Calculated properties

crystal & space group & functional & remark & result \\
\hline
Y$_{2}$Ga$_{2}$Sn & P4/mbm & DFT (r2SCAN) & - & colour parameter L* 79; color coordinate a* -1; CIE b* 0.00; CIELAB chroma C* 1 \\
BaTcF$_{6}$ & R$\bar{3}$ & DFT (r2SCAN) & - & effective mass of conduction electrons within the a–b plane 9.5 m_0; effective mass of electrons along the crystallographic c axis 10 m_0 \\
MnRh$_{2}$Ga$_{4}$ & P4/mmm & DFT (r2SCAN) & metallic, and in good metals electrons carry most of the heat & Pugh's ratio B/G 3.44; longitudinal sound velocity 4.83 km s⁻¹; transverse elastic wave velocity v$_{t}$ 2.21 km s⁻¹; mean sound speed 2.49 km s⁻¹; Debye temperature T$_{D}$ 301 K; minimum phonon thermal conductivity 0.85 W m-1 K-1 \\
Cu$_{4}$O(AsO$_{4}$)$_{2}$ & P$\bar{1}$ & r2SCAN+U & - & Curie–Weiss temperature -45 K \\
V$_{3}$WTe$_{7}$Se & R3m & r2SCAN+rVV10 & - & V–Se nearest-neighbor distance 2.51 Å; V–Te nearest-neighbor distance 2.70 Å; W–Te nearest-neighbor distance 2.73 Å \\
Rb$_{2}$MgZnP$_{2}$ & Ibam & r2SCAN+rVV10 & - & Zn–P nearest-neighbor distance 2.53 Å; Mg–P nearest-neighbor distance 2.61 Å; Rb–P nearest-neighbor distance 3.30 Å \\
AgCu(SO$_{4}$)$_{2}$ & R$\bar{3}$ & r2SCAN shifted to the HSE06 gap & - & computed absorption onset relative to the band gap 0.01 eV; E$_{onset}$ (direct absorption, α = 10/μm) 1.46 eV; direct absorption coefficient at 589 nm 28 per μm; ideal solar cell efficiency η (thickness L = 0.5 μm, direct absorption) 32.8 % \\
C10H22Cl2CuN2O8S2 & P-1 & r2SCAN+rVV10 & - & E$_{f}$ -0.18 eV/atom \\
PrSbO4 & P21/c & DFT (r2SCAN) & 4f levels left out & rate of change of the band gap with pressure 40.3 meV/GPa; computed band gap volume deformation potential -3.04 eV; computed direct band gap deformation potential ∂E$_{g}$,dir/∂ln V -2.84 eV; bulk modulus under hydrostatic loading 75.4 GPa \\
La2MgSn8 & P4/mmm & DFT (r2SCAN) & - & imaginary part of the interband dielectric function at 0.5 eV 125; imaginary part of the interband dielectric function at 0.75 eV 73; imaginary part of the interband dielectric function at 1 eV 47; imaginary part of the interband dielectric function at 1.25 eV 37; imaginary part of the interband dielectric function at 1.5 eV 31; imaginary part of the interband dielectric function at 2 eV 18 \\
YNb6Sn6 & P6/mmm & DFT (r2SCAN) & - & colour parameter L* 75; color coordinate a* 2; CIE b* 3; CIELAB chroma C* 4 \\
MgNiF$_{5}$ & P2$_{1}$/c & r2SCAN+U & - & Pugh's ratio B/G 1.64; longitudinal sound velocity 5.90 km s⁻¹; transverse elastic wave velocity v$_{t}$ 3.43 km s⁻¹; mean sound speed 3.80 km s⁻¹; Debye temperature T$_{D}$ 506 K; minimum phonon thermal conductivity 1.4 W m-1 K-1 \\